Computed values

With r²SCAN+rVV10, we obtain for the band of the symmetric C-H stretch of CH3 bonded to C (2 modes per cell) at the reacting site after the step O-H* + Hf(MeCp)2Me(OMe) → O-Hf(MeCp)2Me* + MeOH on α-cristobalite SiO2(101) with 4.9 single silanols per nm² (1.6 nm² cell) (remark: not checked against measurements; the product may have lower forms) an out-of-plane IR intensity per cell of 0.4 km/mol.